Calculated properties

Na₂AgAs [#63], n-type conduction
functional: r2SCAN+SOC
remark: The undoped crystal's own electrons and holes change the coefficient by 10 μV/K or more up to 10¹⁸ per cm³ at 900 K, and the second set's often at heavier doping and lower temperature too. Those values hang on the gap, and on giving electrons and holes the same relaxation time. r2SCAN usually makes a gap too narrow. HSE06 gives these bands a gap of 1.22 eV
Seebeck coefficient (1e+18 cm⁻³ doping, 900 K): -576 μV/K
Seebeck coefficient (1e+19 cm⁻³ doping, 900 K): -416 μV/K
Seebeck coefficient (1e+20 cm⁻³ doping, 900 K): -230 μV/K
Seebeck coefficient (1e+21 cm⁻³ doping, 900 K): -92 μV/K

CaSn₂Se₃ [#71], holes
functional: HSE06+SOC
Seebeck coefficient (1e+18 cm⁻³ doping, 300 K): 333 μV/K
Seebeck coefficient (1e+19 cm⁻³ doping, 300 K): 154 μV/K
Seebeck coefficient (1e+20 cm⁻³ doping, 300 K): 50 μV/K

SrLa₂Se₄ [#122], n-type conduction
functional: r2SCAN+SOC
maximum PF/τ at room temperature with a Seebeck coefficient of at least 100 μV/K in magnitude: 16 ×10¹⁰ W/(m K² s)

Sr3SmRhO6 [R-3c], at 300 K
functional: DFT (r2SCAN)
κL ∥ a (within one 100 nm grain): 2.8 W/(m K)
b-axis κph within one 100 nm crystallite: 2.8 W/(m K)
phonon thermal conductivity in the c direction inside one 100 nm grain: 4.8 W/(m K)